Calculated properties

When the reaction ZrCp(NMe2)3 → Zr(C5H5)(NMe2)2* + NMe2* (ZrCp(NMe2)3 = (cyclopentadienyl)tris(dimethylamido)zirconium) at a full inhibitor layer of butanethiol (bound by BuSH → C4H9S* + ½ H2; 5.6 per nm²) on clean (100) surface of TiN (1.78 nm² supercell, gas pressure 10 Pa) is calculated with transition-state theory on optB88-vdW//r2SCAN+rVV10 (remark: not checked against measurements; a surface atom is drawn up, over an unknown barrier; from a constrained structure, not a true saddle; its electronic state is in doubt; the inhibitors move aside, over an unknown barrier; the reference layer relaxed to a lower form; with estimated vibrations), the E_a(from adsorbed state, 250 °C) in the Arrhenius rate law is 6.10 eV, the base-10 logarithm of the unimolecular rate constant from the adsorbed state in s⁻¹ at 250 °C is -50.8 and the log10 of the reaction probability at 250 °C is -63.5.
We ran transition-state theory on rev-vdW-DF2//r2SCAN+rVV10 on the reaction MoO2Cl2 → MoO2Cl* + Cl* at a full inhibitor layer of benzenethiol (bound by PhSH → C6H5S* + ½ H2; 2.0 per nm²) on clean (110) surface of molybdenum (1.54 nm² supercell, gas pressure 10 Pa) (remark: not checked against measurements; the inhibitors move aside, over an unknown barrier; with estimated vibrations) and found that its E_a(from adsorbed state, 400 °C) in the Arrhenius rate law is 0.44 eV, its base-10 logarithm of the unimolecular rate constant from the adsorbed state in s⁻¹ at 400 °C is 9.9, its log10 of the rate constant of the reverse reaction in s⁻¹ at 400 °C is 3.5 and its log10 of the reaction probability at 400 °C is 0.0.